Calculated properties

gaseous WF3Cl3⁺, doublet, cation of: trichlorotrifluorotungsten / ωB97X-D3(BJ) / smallest angle between W–Cl and W–F bonds at the same W atom: 87 degrees / largest angle subtended at W by Cl and F: 155 degrees / smallest ∠(F–W–F): 89 degrees / largest fluorine–tungsten–fluorine bond angle: 173 degrees